CaSnO3/Ba0.5Sr0.5TiO3 on Ba0.5Sr0.5TiO3(001) was studied in a dielectric-dependent hybrid with spin–orbit coupling (remark: this method failed a lab check: barrier for electrons), where its electron barrier from the first layer into the second equals -0.645 eV.
the In0.375Ga0.625As0.3125P0.6875–In0.25Ga0.75As heterointerface, coherently strained to (001)-oriented In0.25Al0.75As was studied in HSE06 with spin–orbit coupling, where its electron barrier from the first layer into the second equals -0.296 eV, its hole barrier from the first layer into the second equals -0.217 eV, its computed first layer's gap equals 1.37 eV and its computed second layer's gap equals 0.860 eV.